{"formula": "gaseous HfF(NH3)⁺", "case": "singlet, cation of: amminefluorohafnium", "xc": "r2SCAN-D4//ωB97X-D3(BJ)", "electronic energy of the triplet relative to the singlet [eV]": 0.11}